[HSE06 on r2SCAN geometries] amorphous InGaZnO4 of low density (4.75 g/cm³), O atom (bonded to 2 In and 2 Zn; 3.39 Å from the defect) at an O vacancy (charge 0; the missing O was bonded to 3 In; nearest metals In at 1.8 Å, In at 1.9 Å, In at 2.3 Å, Ga at 3.2 Å and Zn at 3.6 Å) (remark: such values missed their lab check; a learned potential made the glass): nuclear quadrupole coupling constant C_Q of ¹⁷O = -2.81 MHz
[transition-state theory on rev-vdW-DF2//r2SCAN+rVV10] amorphous HfO2 with 6.7 OH/nm², reaction O-H* + Hf(MeCp)2Me(OMe) → O-Hf(MeCp)2(OMe)* + CH4 (Hf(MeCp)2Me(OMe) = methoxo(methyl)bis(methylcyclopentadienyl)hafnium) at a full inhibitor layer of bis(dimethylamino)dimethylsilane (bound by SiMe2(NMe2)2 + H* → SiC4H12N* + C2H7N; 1.7 per nm²), 1.19 nm² surface unit cell, gas-phase pressure of 10 Pa (remark: not checked against measurements; a surface atom is drawn up, over an unknown barrier; an unconfirmed saddle; one patch of a glass that a learned potential made; with estimated vibrations): log10 of the rate constant from the adsorbed state in s⁻¹ at 250 °C = -9.3
[r2SCAN] amorphous oxide with a metal composition of In:Ga:Zn = 2:2:1, O atom (bonded to 2 In and 1 Ga; 2.53 Å from the defect) at interstitial H (charge +1; as a hydroxyl; nearest metals Ga at 2.4 Å, In at 2.5 Å, Ga at 2.5 Å, Zn at 2.6 Å and Ga at 2.9 Å) (remark: not checked against measurements; a learned potential made the glass; without the cell's charged background, about 0.2 eV higher per unit of positive charge; with the core hole its sign may differ): initial-state ΔBE(O 1s) vs. the O mean in the defect-free film = 0.23 eV, initial-state ΔBE(O 1s) vs. the same atom without the defect = 0.27 eV
[HSE06 ΔSCF on r2SCAN+rVV10 geometries] hydroxylated monoclinic ZrO2(-111) surface (4.5 bridging OH/nm²), Si atom (in Cl3Si; bonded to 3 Cl, and to O of the surface) of the adsorbed product of the step O-H* + SiCl4 → O-SiCl3* + HCl, at a coverage of 0.75/nm² (remark: its lab check passed, but had no case like this; the product may have lower forms): EB(Si 2p3/2) (adsorbate-free surface E_vac = 0, calibrated to one experimental line) = 108.10 eV
[TASK] ZrNi2Al5 (space group I4/mmm) (remark: not checked against measurements): ballistic-limit conductance per cross-sectional area, current crossing the (001) plane = 0.286 ×10¹⁵ S/m², ballistic-limit conductance per cross-sectional area, current crossing the (100) plane = 0.507 ×10¹⁵ S/m², ballistic-limit conductance per cross-sectional area, current crossing the (110) plane = 0.510 ×10¹⁵ S/m², ballistic-limit conductance per cross-sectional area, current crossing the (101) plane = 0.493 ×10¹⁵ S/m², ballistic-limit conductance per cross-sectional area, current crossing the (111) plane = 0.503 ×10¹⁵ S/m², direction-averaged specific Sharvin conductance = 0.439 ×10¹⁵ S/m²
[HSE06 (partly with r2SCAN force constants) + T-matrix and Boltzmann transport] sapphire (aluminium oxide), Ag_Al, 1E20 defects/cm3 of charge -2, Ag relaxes away from the ideal site, no phonon scattering by carriers, direction-averaged (remark: the same calculation in r2SCAN missed its lab check on dopants that give free carriers; the defect's scattering is probably a little low; may not be converged in the phonon mesh): lattice thermal conductivity at 300 K with defect scattering from force-constant changes only = 28.9 W/m-K
[one-shot HSE06 on r2SCAN+rVV10 orbitals and geometries] free-standing (101)-oriented anatase TiO2 film (I41/amd, 4 cation layers thick), clean surface (remark: this method missed its lab check; the k-mesh can miss a band edge): IP (bulk VBM, average of both sides) = 8.44 eV
[rev-vdW-DF2] single InSe sheet on a polar monolayer Al2Te3 substrate of the α-In2Se3 structure type, 1×1 InSe overlayer on the sixfold side of a 1×1 polar layer strained to match it, polarization directed away from the overlayer (remark: not checked against measurements): energy of the InSe conduction band minimum minus that of the polar layer = 0.200 eV, energy of the InSe conduction band bottom minus the vacuum energy under the polar layer = -3.308 eV
[LDA] oxygen-deficient Mg-doped rutile TiO2 (1 Ti-site Mg and 1 O vacancy in 12 f.u.), lowest arrangement found, stress-free, space group Pm, the ideal rutile cell's axes a ≤ b, single domain at 0 K and fixed strain (remark: the same calculation in r2SCAN+rVV10 missed its lab check; the cell is polar, so this may be a frozen ferroelectric's response; undoped rutile TiO2 comes out much too soft): average static dielectric constant = 154, static εr (E ∥ a) = 103, static dielectric constant along b = 103, εc(0) = 258
[rev-vdW-DF2] SiF* on Ir(111): net charge of the adsorbed species by Bader analysis = 1.09 e, ΔΦ (after minus before adsorption) at one adsorbate per 1.03 nm² = 0.06 eV, ω_max of the adsorbate (harmonic) = 906 cm^-1
[RPBE//rev-vdW-DF2] CO/Mo(321), cell cross-section 1.11 nm^2: average E_ads at 16.2 adsorbates/nm², negative for exothermic adsorption = -0.87 eV
[r2SCAN on HSE06 geometries] beta-silicon nitride, Sb_N, charge -3, spin 1/2, on the N site with 3 Si at a mean 1.74 Å, about C1 symmetry, nucleus: Si with 3 N at 1.82 to 1.84 Å and 1 Si at 2.40 Å, 3.04 Å from the atom with the most spin (remark: this charge is never the stable one; the isotropic part lacks core polarization): isotropic hyperfine constant a(²⁹Si) = -40.5 MHz, b(²⁹Si) (A∥ = a + 2b) = -10.6 MHz
[r2SCAN] ruthenium metal (space group P63/mmc), migration of the H interstitial (remark: this method missed its lab check on activation energies): migration barrier for 3D diffusion without ZPE correction = 0.67 eV, ZPE-corrected migration barrier for 3D diffusion = 0.72 eV
[B3LYP-D4/C-PCM] the second transition state in the aqueous cleavage of the Ge-Si bond of GeH(GeH3)2-SiH3 (a cluster model of SiGe) by HF2⁻, 3 further explicit waters, etchant at 1 mol/L, direct path with no adduct; at this point: Ge-O forms and 2 H transfers: interatomic distance r(Ge-Si) for the bond to the departing group = 4.652 Å, magnitude of the unstable-mode frequency = 513 cm^-1, r(Ge–O, forming) = 2.723 Å, angle between the forming bond and the leaving-group bond = 40 deg
[ωB97M-V//ωB97X-D3(BJ)] gas-phase dissociative ionization e⁻ + EtC≡CEt → CH3CH2CCCH2CH2 + H⁺ + 2 e⁻, parent molecule: 3-hexyne: thermochemical threshold Eth(0 K) = 17.77 eV
[r2SCAN] amorphous oxide with a metal composition of In:Ga:Zn = 5:1:3, In atom (bonded to 6 O at 2.09 to 2.37 Å), quenched structure 4, no defects (remark: such values missed their lab check, which had only other elements; a learned potential made the glass): ¹¹⁵In nuclear quadrupole coupling constant (C_Q) = 232 MHz, asymmetry ηQ of the quadrupole coupling tensor = 0.49
[B2GP-PLYP-D3(BJ)//ωB97X-D3(BJ)] the gas-phase dissociative ionization e⁻ + Ir(allyl)(CO) → Ir(allyl)⁺ + CO + 2 e⁻ (remark: not checked against measurements): thermochemical threshold Eth(0 K) = 9.81 eV
[rev-vdW-DF2] decomposition of surface-bound Al(N(CH3)2)(C5H5) into adsorbed Al(N(CH3)2) and cyclopentadienyl fragments on the (110) face of IrAl terminated by aluminum and iridium (remark: this method puts whole depositions too far uphill): reaction energy with each species adsorbed separately = 0.06 eV
[r2SCAN] wurtzite GaN with Ca on 8.33% of the cation sites and Si on 8.33% of the cation sites, (0001) film at +2% biaxial strain, one quasi-random Ga40Ca4Si4N48 cell (remark: not checked against measurements): clamped static relative permittivity perpendicular to the c axis = 11.04, static dielectric constant along c at fixed strain = 11.30
[r2SCAN] amorphous oxide with a metal composition of In:Ga:Zn = 2:1:2, O atom (bonded to 2 Ga and 1 Zn; 2.85 Å from the defect) at an O vacancy holding one H (charge +1; as H on metal; the missing O was bonded to 2 Ga and 1 Zn; nearest metals Ga at 1.8 Å, Zn at 2.1 Å, Ga at 2.3 Å, Zn at 2.9 Å and In at 3.2 Å) (remark: not checked against measurements; a learned potential made the glass; without the cell's charged background, about 0.2 eV higher per unit of positive charge; with the core hole its sign may differ): initial-state ΔBE(O 1s) vs. the O mean in the defect-free film = 0.10 eV, initial-state ΔBE(O 1s) vs. the same atom without the defect = -0.08 eV
[RPBE//rev-vdW-DF2] NO-covered Si-terminated Mo3Si(110), cell cross-section 1.35 nm^2 (remark: not checked against measurements; at best metastable in rev-vdW-DF2; a forced packing, past saturation): average E_ads at 17.7 adsorbates/nm², negative for exothermic adsorption = -0.27 eV
[ωB97M(2)//PBE0-D3(BJ)] gas-phase reaction Si(CH3)3(N(C(CH3)(NCH3))(CH3)) → Si(CH2)(CH3)(N(C(CH3)(NCH3))(CH3)) + CH4 (remark: not checked against measurements): 298 K enthalpy of reaction = 169.9 kJ/mol
[HSE06 on r2SCAN geometries] amorphous Ga2O3, hydroxyl's H at an O vacancy holding two H (charge +2) (remark: such values missed their lab check, which had only other elements; a learned potential made the glass): mean magnitude of the ²H quadrupolar coupling constant C_Q over 4 sites = 0.208 MHz, min abs(C_Q) for ²H over 4 sites = 0.157 MHz, largest ²H NMR quadrupolar coupling magnitude C_Q in a set of 4 sites = 0.249 MHz, standard deviation (1σ) of the magnitude of the ²H quadrupolar coupling constant C_Q over 4 sites = 0.040 MHz
[r2SCAN+rVV10] bare W(110), reaction W(CO)6 → W(CO)5* + CO* (dissociative adsorption), 1.13 nm² cell (remark: the saddle covers only a later part of the step): Bader charge of reacting C (TS) = -0.38 e
[r2SCAN] substitutional Sb at the Σ5(210)[001] symmetric tilt grain boundary in fcc Cu, 1 Sb per 0.14 nm² of GB, tension ⊥ GB, 0 K, fixed lateral cell, 30-site bicrystal, min. lateral size 3.6 Å, GB–GB distance 12 Å: mean lateral stress (at the highest normal stress, tension positive) = 8.9 GPa, shear stress on the boundary plane (at the highest normal stress) = 0.0 GPa
[optB88-vdW//rev-vdW-DF2] CoAl(110) slab with Al/Co termination and an Al(CH3) adsorbate layer, cell cross-section 0.91 nm^2 (remark: not checked against measurements; at best metastable in rev-vdW-DF2; a forced packing, past saturation): average formation energy per adsorbate with respect to solid Al, CH4 gas and H2 gas, 11.0 adsorbates/nm² = -0.08 eV
[r2SCAN+rVV10//rev-vdW-DF2] reaction Ni(CH2CHCH2)(Cp)* + H* → Ni(CH2CHCH2)* + CpH* on Ni-terminated δ-Ni2Si(100) (axes b < a < c) (remark: the same calculation in rev-vdW-DF2 missed its lab check): transition-state energy relative to the separately adsorbed reactants = 0.61 eV
[r2SCAN] silicon (space group Fd-3m), C substituting for Si at the interstitial-type Frank partial, Burgers vector 1/3⟨111⟩, line along ⟨110⟩, fault plane (111), core structure: 5/7 ring, with every atom fourfold, one defect per 15.4 Å of line: shortest interatomic distance from C in the bulk crystal (charge state 0) = 2.01 Å, Löwdin atomic charge on C in the bulk (q = 0) = -0.77 e, ΔV_rel (bulk, q = 0) = -25.1 Å^3
[ωB97M-V/C-PCM//B3LYP-D4] the aqueous reaction H3PO4 + SiH(OH)(SiH3)2 → H2O + P(O)(OH)2(OSiH(SiH3)2), undissociated molecules at 1 mol/L in pure water, no explicit solvent (remark: checked against only a few measurements): reaction free energy at 25 °C = 4.3 kJ/mol
[ωB97M-V//ωB97X-D3(BJ)] the gas-phase dissociative electron attachment e⁻ + AlMe2I → AlMeI + CH3⁻ (remark: not checked against measurements): thermochemical threshold Eth(0 K) = 3.52 eV
[HISS] a Si vacancy with added 2 H near the interface of SiO2 on the polar faces of 4H-SiC, 3.2 Å into the 4H-SiC from interface 1, the Si face, (0001), of 4H-SiC against SiO2 (remark: one site in one model; the defect moves or rebonds away from this site; not checked against measurements): binding energy (positive if bound) relative to 2 free H atoms (Fermi level at mid-gap of 4H-SiC) = 8.21 eV
[r2SCAN] Σ3 (111)[1-10] symmetric tilt CSL boundary in CsCl-type NiAl with Al substituted by Mn, solute at the most compressed Al site of the GB, 1 atom per 0.57 nm² (remark: not checked against measurements): impurity segregation energy with respect to a substitutional lattice site in bulk NiAl (negative if bound) = 0.05 eV